Crystal; Symmetry; Case; Method; Remark; Isotropic ¹¹⁹Sn hyperfine coupling constant A_iso [MHz]; Axial component b of the tin-119 hyperfine tensor (A∥ = A_iso + 2b) [MHz]
rutile SnO2; P42/mnm; Co on Sn's site, charge +1, spin 1, about C2v symmetry, nucleus: Sn with 6 O at 2.03 to 2.28 Å, 3.92 Å from the atom with the most spin, mean of 2 alike; r2SCAN on HSE06 geometries; "the ground state is unsure; the isotropic part lacks core polarization"; 46.0; 2.37
zinc-blende InP; F-43m; Sn on In's site next to a vacancy of P, charge +1, spin 1/2, about Cs symmetry, nucleus: Sn with 3 P at 2.61 Å, part of the defect, 3.85 Å from the atom with the most spin; PBEsol on HSE06 geometries; "this charge is never the stable one; the isotropic part lacks core polarization"; -4581; -37.8